First-principles data

a-InGaZnO4 (cooling rate 270 K/ps), Zn atom (bonded to 5 O; 3.74 Å from the defect) at an O vacancy (charge 0; the missing O was bonded to 1 In, 2 Ga and 1 Zn; nearest metals Ga at 1.5 Å, Zn at 1.7 Å, Ga at 2.4 Å, In at 2.5 Å and In at 3.5 Å)
functional: LAK on r²SCAN geometries
remark: such values missed their lab check; a learned potential made the glass
C_Q (e²qQ/h) of ⁶⁷Zn: 23.8 MHz